Computed values

Formula, Symmetry, System, Method, E(compound) − E(competing-phase mixture) in DFT-LDA [meV per atom]
Zr4SiC3, P63/mmc, compare: mixture, LDA against the same mixture relaxed again, 44
TiNi6Zn, "P4/mmm, No. 123", compare: mixture, LDA against the same mixture relaxed again, -3